Calculated properties

FeB-type YNi (space group Pnma, #62), relaxed using the r2SCAN functional, b the shortest axis and a the longest by PBEsol + Boltzmann transport with a constant mean free path (remark: the same calculation in r2SCAN missed its lab check; a component's sign depends on the scattering that is assumed; so anisotropic that a polycrystal's value can lie far from the mean) → ordinary weak-field Hall coefficient at 295 K (negative if electron-like) (field along a) -0.682 ×10⁻¹⁰ m³/C, ordinary weak-field Hall coefficient at 295 K (negative if electron-like) (field along b) -0.798 ×10⁻¹⁰ m³/C, ordinary weak-field Hall coefficient at 295 K (negative if electron-like) (field along c) 1.54 ×10⁻¹⁰ m³/C, ordinary weak-field Hall coefficient at 295 K (negative if electron-like) (averaged over directions) 0.022 ×10⁻¹⁰ m³/C
hexagonal SrGaGe (space group P6₃/mmc, #194), r2SCAN-relaxed structure by LAK + Boltzmann transport with a constant relaxation time (remark: the same calculation in r2SCAN missed its lab check on Hall coefficients for a constant mean free path; the mean Hall coefficient's sign depends on the scattering that is assumed) → ordinary weak-field Hall coefficient at 295 K (negative if electron-like) (field along a) -4.27 ×10⁻¹⁰ m³/C, ordinary weak-field Hall coefficient at 295 K (negative if electron-like) (field along c) -2.60 ×10⁻¹⁰ m³/C, ordinary weak-field Hall coefficient at 295 K (negative if electron-like) (averaged over directions) -3.71 ×10⁻¹⁰ m³/C
hexagonal BaIr₂In₉ (space group P6/mmm, #191), r2SCAN-relaxed structure by PBEsol + Boltzmann transport with a constant relaxation time (remark: the same calculation in r2SCAN missed its lab check on Hall coefficients for a constant mean free path) → ordinary weak-field Hall coefficient at 295 K (negative if electron-like) (field along a) 12.8 ×10⁻¹⁰ m³/C, ordinary weak-field Hall coefficient at 295 K (negative if electron-like) (field along c) 17.1 ×10⁻¹⁰ m³/C, ordinary weak-field Hall coefficient at 295 K (negative if electron-like) (averaged over directions) 14.3 ×10⁻¹⁰ m³/C
orthorhombic CaGe (space group Cmcm, #63), geometry optimized at the r²SCAN level, axis convention c < a < b by LAK + Boltzmann transport with a constant mean free path (remark: the same calculation in r2SCAN missed its lab check; the mean Hall coefficient's sign depends on the scattering that is assumed; so anisotropic that a polycrystal's value can lie far from the mean) → ordinary weak-field Hall coefficient at 295 K (negative if electron-like) (field along a) -13.2 ×10⁻¹⁰ m³/C, ordinary weak-field Hall coefficient at 295 K (negative if electron-like) (field along b) 8.18 ×10⁻¹⁰ m³/C, ordinary weak-field Hall coefficient at 295 K (negative if electron-like) (field along c) -4.12 ×10⁻¹⁰ m³/C, ordinary weak-field Hall coefficient at 295 K (negative if electron-like) (averaged over directions) -3.05 ×10⁻¹⁰ m³/C
orthorhombic Sc₃RhC₄ (space group Immm, #71), r2SCAN-optimized geometry with lattice parameters a < b < c by PBEsol + Boltzmann transport with a constant relaxation time (remark: the same calculation in r2SCAN missed its lab check on Hall coefficients for a constant mean free path; the lattice has imaginary phonons at 295 K in one or more functionals; a component's sign depends on the scattering that is assumed; so anisotropic that a polycrystal's value can lie far from the mean) → ordinary weak-field Hall coefficient at 295 K (negative if electron-like) (field along a) 1.96 ×10⁻¹⁰ m³/C, ordinary weak-field Hall coefficient at 295 K (negative if electron-like) (field along b) 3.04 ×10⁻¹⁰ m³/C, ordinary weak-field Hall coefficient at 295 K (negative if electron-like) (field along c) 2.77 ×10⁻¹⁰ m³/C, ordinary weak-field Hall coefficient at 295 K (negative if electron-like) (averaged over directions) 2.59 ×10⁻¹⁰ m³/C
orthorhombic zirconium diarsenide (space group Pnma, #62), at the r2SCAN equilibrium geometry, lattice constants ordered b < a < c by PBEsol + Boltzmann transport with a constant mean free path (remark: the same calculation in r2SCAN missed its lab check; the mean Hall coefficient's sign depends on the scattering that is assumed; so anisotropic that a polycrystal's value can lie far from the mean) → ordinary weak-field Hall coefficient at 295 K (negative if electron-like) (field along a) 37.1 ×10⁻¹⁰ m³/C, ordinary weak-field Hall coefficient at 295 K (negative if electron-like) (field along b) -71.5 ×10⁻¹⁰ m³/C, ordinary weak-field Hall coefficient at 295 K (negative if electron-like) (field along c) -10.6 ×10⁻¹⁰ m³/C, ordinary weak-field Hall coefficient at 295 K (negative if electron-like) (averaged over directions) -15.0 ×10⁻¹⁰ m³/C
monoclinic CoSb2 (space group P21/c), r2SCAN structure, axes b < a < c by r2SCAN + Boltzmann transport with a constant relaxation time (remark: this method missed its lab check on Hall coefficients for a constant mean free path; a component's sign depends on the scattering that is assumed) → ordinary weak-field Hall coefficient at 295 K (negative if electron-like) (averaged over directions) 149 ×10⁻¹⁰ m³/C
orthorhombic LaNiIn₄ (space group Cmcm, #63), crystal structure from r2SCAN, cell edges a, c, b in order of increasing length by r2SCAN+SOC + Boltzmann transport with a constant mean free path (remark: the same calculation in r2SCAN missed its lab check; a component's sign depends on the scattering that is assumed) → ordinary weak-field Hall coefficient at 295 K (negative if electron-like) (field along a) -0.984 ×10⁻¹⁰ m³/C, ordinary weak-field Hall coefficient at 295 K (negative if electron-like) (field along b) 3.65 ×10⁻¹⁰ m³/C, ordinary weak-field Hall coefficient at 295 K (negative if electron-like) (field along c) 4.12 ×10⁻¹⁰ m³/C, ordinary weak-field Hall coefficient at 295 K (negative if electron-like) (averaged over directions) 2.26 ×10⁻¹⁰ m³/C